First-principles data

crystal	symmetry	system	theory	result	experiment
boron oxide	#152	no spin	r²SCAN+rVV10	density 1.72 g/cm³; cohesive energy 6.73 eV/atom	B2O3 (amorphous): density 1.8 g/cm³ (ambient conditions); B2O3 (phase not stated): cohesive energy 3145.7 kJ/mol (298.15 K, enthalpy of atomisation at 298 K)
Sr2Ti2AsF5	#42	-	r²SCAN+U	volume 17.4 Å³ per atom	-
Y2NiSnSe6	#26	-	r²SCAN+rVV10	calculated least direct gap 0.26 eV	-
chalcopyrite copper aluminum disulfide	-	-	r²SCAN+rVV10	formation energy -0.97 eV per atom	-